Simulation summary

When HfTe2S (space group #11) is calculated with HSE06+D3(BJ), the ΔH_f is -1.01 eV per atom. When Hf3TaC (space group #221) is calculated with PBEsol, the ΔH_f is -0.23 eV per atom. When In2Sn (space group #12) is calculated with HSE06 (remark: doubtful: it relaxed to a cell whose proportions differ from the given one's by over 8%), the ΔH_f is 0.05 eV per atom. When SrZnO2 (space group Cmcm) is calculated with BLYP, the ΔH_f is -2.44 eV per atom. We ran PBEsol+D3(BJ) on In5AlP2As4 (space group #146) and found that its ΔH_f is -0.18 eV per atom. When ZrPtPdAu (space group #47) is calculated with PBEsol, the ΔH_f is -0.65 eV per atom. We ran rVV10 on In2S2Te (space group #160) and found that its ΔH_f is -0.46 eV per atom. We ran PET-MAD-S 1.6 (machine-learned potential) on Sr3PBr3 (space group #221) and found that its ΔH_f is -2.19 eV per atom. We ran OFR2 on CaAuAl (space group #189) and found that its ΔH_f is -0.66 eV per atom. When In3AlP2Sb2 (space group Cm) is calculated with PET-OMAD-S (machine-learned potential), the ΔH_f is -0.14 eV per atom. We ran rSCAN on Ta2Si (space group #194) (remark: doubtful: it includes the strain energy of another functional's geometry) and found that its ΔH_f is -0.22 eV per atom. Measurements on Ta2Si (I4/mcm) find a formation enthalpy of -30.7 kcal/mol (298 K). We ran PBEsol on Ag2CdGeTe4 (space group #121) and found that its ΔH_f is -0.11 eV per atom. When ordered Ti0.5Zr0.5TaSi (space group #107) is calculated with MACE-MPA-0 (machine-learned potential), the ΔH_f is -0.61 eV per atom. We ran rSCAN on ordered PbSi0.25Ge0.75 (space group #25) (remark: doubtful: it includes the strain energy of another functional's geometry) and found that its ΔH_f is 0.24 eV per atom. We ran r2SCAN on K2AgRhH6 (space group #164) and found that its ΔH_f is -0.30 eV per atom. We ran LDA on LaMg2Zn2 (space group C2/m) and found that its ΔH_f is -0.17 eV per atom. We ran HSE06 on ordered Ga0.75Al0.25P0.5Sb0.5 (space group #160) and found that its ΔH_f is -0.32 eV per atom. We ran rVV10 on Ca2ICl3 (space group Cm) and found that its ΔH_f is -2.45 eV per atom. We ran r2SCAN on TiRh2 (space group Cmmm) and found that its ΔH_f is -0.76 eV per atom. When CaMgPd6 (space group P4/mmm) is calculated with PBEsol, the ΔH_f is -0.46 eV per atom. We ran PET-OMAD-S+D3(BJ) (machine-learned potential) on ordered Ga0.2Al0.8N (space group #160) and found that its ΔH_f is -1.36 eV per atom. When Ti4CSb2P (space group #164) is calculated with OFR2, the ΔH_f is -0.81 eV per atom. We ran r2SCAN on KTiO3 (space group #12) and found that its ΔH_f is -2.51 eV per atom. When In4GaAsSb4 (space group R3m) is calculated with HSE06, the ΔH_f is -0.23 eV per atom. When Ca2AsCl (space group #123) is calculated with vdW-DF2, the ΔH_f is -1.91 eV per atom. We ran MACE-MPA-0+D3(BJ) (machine-learned potential) on Ag4TeSe (space group P4mm) and found that its ΔH_f is 0.03 eV per atom. When LaNiB2 (space group #38) is calculated with PET-OMat-S (machine-learned potential), the ΔH_f is -0.24 eV per atom. We ran HSE06 on MnRu2Bi (space group #225) and found that its ΔH_f is -0.02 eV per atom. We ran LDA on Ti2Si (space group #71) (remark: doubtful: it includes the strain energy of another functional's geometry) and found that its ΔH_f is -0.57 eV per atom. We ran r2SCAN on In2Al5P7 (space group #119) and found that its ΔH_f is -0.63 eV per atom. When CaPtIn2 (space group #63) is calculated with PBEsol, the ΔH_f is -0.72 eV per atom. We ran PBEsol on Ca2ScAuO6 (space group Fm-3m) and found that its ΔH_f is -2.07 eV per atom.